{"formula": "tetragonal Rh5SiZn4", "sg": "P4/mmm", "xc": "PET-MAD-S 1.6 (machine-learned potential)", "atomic volume [Å^3/atom]": 13.2}
{"formula": "orthorhombic BaHISe", "sg": "Cmc21", "xc": "PBEsol", "atomic volume [Å^3/atom]": 34.0}
{"formula": "orthorhombic La3Pd", "sg": "Pnma", "xc": "SevenNet-l3i5 (machine-learned potential)", "atomic volume [Å^3/atom]": 32.1}
{"formula": "Ca3PdIn3Sn2", "sg": "P-62m", "xc": "r2SCAN+D3(BJ)-ATM", "atomic volume [Å^3/atom]": 24.9}